1. transition state for gas-phase ligand exchange between TiBr4 and In(CH3)3 to give Ti(CH3)Br3 and In(CH3)2Br, on the S = 0 spin surface: ωB97X-D3(BJ) distance between the In and Br atoms of the bond being made 2.84 Å, Mayer's bond order for the nascent indium-bromine bond 0.20